DFT results

We ran PET-OMat-S (machine-learned potential) on orthorhombic TaRh in Pnma (remark: without LO-TO splitting) and found that its highest Γ-point phonon frequency is 209 1/cm.
We ran r²SCAN+D3(BJ) on trigonal NbPtS₂Se₂ in P-3m1 (remark: without LO-TO splitting) and found that its highest Γ-point phonon frequency is 371 1/cm.
When tetragonal ZnGa₂SnN₄ in I-4 is calculated with DFT-PBEsol (remark: without LO-TO splitting), the highest Γ-point phonon frequency is 651 1/cm.
We ran SevenNet-0 (machine-learned potential) on Sc2HfTe4 in Cmmm (-1% biaxial strain in the (001) plane) (remark: without LO-TO splitting) and found that its highest Γ-point phonon frequency is 221 1/cm.
When monoclinic Al₃GaS₄Se₂ in Cm is calculated with DFT-HSE06 (remark: without LO-TO splitting), the highest Γ-point phonon frequency is 494 1/cm.
We ran PET-MAD-S 1.6+D3(BJ) (machine-learned potential) on rhombohedral Cd₄HgSe₂Te₃ in R3m (remark: without LO-TO splitting) and found that its highest Γ-point phonon frequency is 183 1/cm.
When Cd3HgS2Te2 in P3m1 (at 6 GPa) is calculated with DFT-PBEsol (remark: without LO-TO splitting), the highest Γ-point phonon frequency is 308 1/cm.
When Ti4N4At3Br in Fmm2 is calculated with r²SCAN+D3(BJ) (remark: without LO-TO splitting), the highest Γ-point phonon frequency is 776 1/cm.
We ran DFT-r2SCAN on orthorhombic Cs₂AgTaSe₄ in Fddd (+1% uniaxial strain parallel to [010]) (remark: without LO-TO splitting) and found that its highest Γ-point phonon frequency is 282 1/cm.
When cubic LaNiBi in F-43m is calculated with DFT-PBEsol (remark: without LO-TO splitting), the highest Γ-point phonon frequency is 143 1/cm.
When tetragonal YCo₂NiB in P4/mmm is calculated with HISS (remark: doubtful: a missing or small moment may come from starting with too little spin, or none; without LO-TO splitting), the highest Γ-point phonon frequency is 621 1/cm.
We ran DFT-r2SCAN on trigonal MgHg₅Se₄Te₂ in P3m1 (-1% isotropic strain within the (0001) plane) (remark: without LO-TO splitting) and found that its highest Γ-point phonon frequency is 252 1/cm.
When tetragonal Cd₂SeTe in I-42d is calculated with bond-order (force field) (remark: without LO-TO splitting), the highest Γ-point phonon frequency is 221 1/cm.
We ran DFT-PBEsol on WGe2 in I4/mmm (remark: without LO-TO splitting) and found that its highest Γ-point phonon frequency is 269 1/cm.
We ran PET-OMat-S (machine-learned potential) on Ba2Co2RhAuB4 in C222 (remark: without LO-TO splitting) and found that its highest Γ-point phonon frequency is 709 1/cm.
When orthorhombic AlNbO₄ (aluminum niobate) in Pnc2 is calculated with DFT-HSE06 (remark: without LO-TO splitting), the highest Γ-point phonon frequency is 897 1/cm.
We ran DFT-HSE06 on δ′-NbN in P63/mmc (-1.5% uniaxial strain along [1-100]) (remark: without LO-TO splitting) and found that its highest Γ-point phonon frequency is 700 1/cm.
When hexagonal MoAs₂ (molybdenum diarsenide) in P-6m2 (with the lattice vectors of CrAs₂) is calculated with DFT-HSE06 (remark: without LO-TO splitting), the highest Γ-point phonon frequency is 416 1/cm.
We ran DFT-r2SCAN on orthorhombic NbMoGe₂Si₂ in Amm2 (remark: without LO-TO splitting) and found that its highest Γ-point phonon frequency is 341 1/cm.
We ran HISS on half-Heusler TiIrAs in F-43m (at 2 GPa) (remark: without LO-TO splitting) and found that its highest Γ-point phonon frequency is 276 1/cm.
We ran PET-MAD-S 1.6+D3(BJ) (machine-learned potential) on monoclinic CaBiSbF₈ in Cm (remark: without LO-TO splitting) and found that its highest Γ-point phonon frequency is 590 1/cm.
We ran DFT-PBEsol on ScGaAlN3 in I4mm (at 10 GPa) (remark: without LO-TO splitting) and found that its highest Γ-point phonon frequency is 744 1/cm.
When hexagonal Zr₂N₂Te in P6₃/mmc (+2% isotropic strain within the (0001) plane) is calculated with DFT-HSE06 (remark: without LO-TO splitting), the highest Γ-point phonon frequency is 671 1/cm.
We ran MACE-MPA-0 (machine-learned potential) on tetragonal Lu₂PdAg in P4/mmm (uniaxial ε_[110] = +1.5%, ε⊥ = 0) (remark: without LO-TO splitting) and found that its highest Γ-point phonon frequency is 90 1/cm.
When hexagonal Sr₃Si₅ in P-62m is calculated with PET-OMAD-S (machine-learned potential) (remark: without LO-TO splitting), the highest Γ-point phonon frequency is 439 1/cm.
We ran DFT-PBEsol on monoclinic HfSnO₄ in P2₁/c (remark: without LO-TO splitting) and found that its highest Γ-point phonon frequency is 759 1/cm.
When tetragonal LaRh₂PtB in P4/mmm is calculated with DFT-HSE06 (remark: without LO-TO splitting), the highest Γ-point phonon frequency is 536 1/cm.
When monoclinic Nb₉Fe₂Ru in C2/m (-1% isotropic strain within the (001) plane) is calculated with DFT-PBEsol (remark: without LO-TO splitting), the highest Γ-point phonon frequency is 277 1/cm.
We ran DFT-r2SCAN on hexagonal LuPtP in P-6m2 (with the lattice vectors of YPtP) (remark: without LO-TO splitting) and found that its highest Γ-point phonon frequency is 307 1/cm.
We ran DFT-HSE06 on trigonal Ga₂AlBAs₄ in P3m1 (remark: without LO-TO splitting) and found that its highest Γ-point phonon frequency is 633 1/cm.
When tetragonal LiAg₄H₅ in I4/m (with the lattice vectors of LiAg₄F₅) is calculated with DFT-PBEsol (remark: without LO-TO splitting), the highest Γ-point phonon frequency is 1051 1/cm.
When tetragonal Li₂PbGeS₄ in I-42m (uniaxial ε_[001] = +2.4%, ε⊥ = 0) is calculated with DFT-r2SCAN (remark: without LO-TO splitting), the highest Γ-point phonon frequency is 385 1/cm.